r2SCAN+rVV10 run on wurtzite-structure AlN containing 16.7 at.% calcium and 16.7 at.% tin relative to total cations, fully relaxed Al32Ca8Sn8N48 supercell, one special quasi-random structure finished: ε⊥^S (static, E ⊥ c) = 9.48, clamped static relative permittivity along the c axis = 11.15
LDA run on wurtzite Al0.67Sc0.33N with Ga on 8.33% of the cation sites, (0001) film at -2% biaxial strain, one quasi-random Al28Sc16Ga4N48 cell (remark: not checked against measurements) finished: ε⊥^S (static, E ⊥ c) = 9.78, clamped static relative permittivity along the c axis = 12.26